DFT results

Within PBEsol (partly with r2SCAN force constants) + T-matrix and Boltzmann transport, the point defect H_P in zinc-blende boron phosphide (1×10²⁰ cm⁻³ neutral defects, H displaced from the lattice site after relaxation) (remark: the same calculation in r2SCAN missed its lab check; from a small supercell, whose images affect the defect strongly) is found to have a reduction in lattice thermal conductivity at 300 K of 70 % and a defect-induced thermal resistivity at 300 K of 4.7 m K/kW.
the Cu(111) slab with a single Sb-for-Cu substitution at 2.1 Å depth was studied in RPBE on rescaled rev-vdW-DF2 geometries (remark: the same calculation in rev-vdW-DF2 missed its lab check on pure metals), where its substitution energy of Sb for Cu (Sb referenced to gas-phase SbH3 minus 3/2 H2, Cu to solid Cu) equals -0.35 eV and its segregation energy relative to the equivalent site 4.1 Å below the surface (negative if this site is favored) equals 0.03 eV.
The band of the symmetric N-C stretch of CH3 bonded to N (mixed with the rock of CH3 bonded to N; one mode per cell) at the reacting site after the step O-H* + SiMe2(NMe2)2 → O-SiMe2(NMe2)* + HNMe2 on hydroxylated monoclinic HfO2(-111) slab carrying 2.3 bridging and 2.3 terminal OH groups per square nanometer (slab model with a cell area of 1.3 nm²) was studied in r2SCAN+rVV10 (remark: the product may have lower forms), where its mean bond distance of the stretching bonds equals 1.487 Å, its Cartesian IFC between the bonded atoms in the bond direction equals 16.4 eV/Å² and its fraction of the band's vibrational character from the assigned motion equals 53 %.
Within r2SCAN ΔSCF on r2SCAN+rVV10 geometries, a surface W atom (bonded to 10 W, and to B of the adsorbate; level with the adsorbate-free surface's top heavy atom; one of 3 alike) beside reacted BCl3 (split into BCl (on W) and 2 × Cl (on W)) on pristine W(110) (at a coverage of 0.88/nm²) (remark: its lab check passed, but had no case like this; other products may be lower) is found to have a BE(W 4f7/2) relative to the Fermi edge with single-line experimental calibration of 31.03 eV, an EB(W 4f7/2) − EB(substrate W 4f7/2) of -0.36 eV, a W 4f7/2 XPS shift due to initial-state effects, measured from the substrate's own peak of -0.25 eV and a final-state (screening) contribution to the W 4f7/2 binding energy shift from the substrate line of -0.11 eV.